Calculated properties

| compound | space group | method | result |
|---|---|---|---|
| In2SrBa2 | C2/m | r²SCAN | interband ε2 at 3 eV 9.1; interband ε2 at 5 eV 3.4 |
| AgZr2Sc3 | P4/mmm | r²SCAN | principal EFG component Vzz at the Zr site 0.78 ×10²¹ V/m²; asymmetry parameter η of the Zr EFG tensor 0.00; absolute value of eQV_zz/h at the zirconium nucleus 3.33 MHz; highest Zr NQR frequency 1.00 MHz; principal EFG component Vzz at the Ag site -4.72 ×10²¹ V/m²; asymmetry parameter η of the Ag EFG tensor 0.00 |
| Pd9FeNb2 | P4/mmm | r²SCAN | cell volume per atom 15 Å³ per atom |
| Sr2Co2GaC | Immm | r²SCAN | nearest-neighbour bond length d(Co–C) 1.78 Å; nearest-neighbour bond length d(Co–Ga) 2.43 Å; nearest-neighbour bond length d(Sr–C) 2.74 Å |
| InAgCa | P-62m | r²SCAN | principal EFG component Vzz at the Ca site -0.23 ×10²¹ V/m²; asymmetry parameter η of the Ca EFG tensor 0.18; absolute value of eQV_zz/h at the calcium nucleus 0.231 MHz; highest Ca NQR frequency 0.049 MHz; principal EFG component Vzz at the In site -5.01 ×10²¹ V/m²; asymmetry parameter η of the In EFG tensor 0.03 |
| AlGaCo2Fe2Mn2 | P-4m2 | r²SCAN | reflectance at 450 nm 40 %; reflectance at 550 nm 55 %; reflectance at 633 nm 56 %; reflectance at 650 nm 57 % |
| Zr4GaGe3 | Pm | r²SCAN | small-sphere absorption in water over the 400–700 nm range 13 μm²/μm³; small-sphere absorption in water over the 700–1350 nm range 5.3 μm²/μm³ |
| IrFeNpU | F-43m | r²SCAN | net magnetic moment μ 0.5 μB/atom |
| Mg14CoSn | P-6m2 | r²SCAN | formation enthalpy 0.0 eV/atom |
| RbSb2C2O4F5 | P2_12_12_1 | r²SCAN | calculated band gap 3.5 eV |
| NbTiB4 | Immm | r²SCAN | bare plasma frequency ωpl 6.69 eV; Fermi-surface rms average of vF 8.10 ×10⁵ m/s; bulk resistivity × electron mean free path 9.14 ×10⁻¹⁶ Ω m²; minimum unscreened plasma frequency 6.44 eV; ωp,max 6.84 eV; resistivity–mean free path product along the best axis 8.94 ×10⁻¹⁶ Ω m² |
| Ni2Pt8Ga | C2/m | r²SCAN | cell volume per atom 14 Å³ per atom |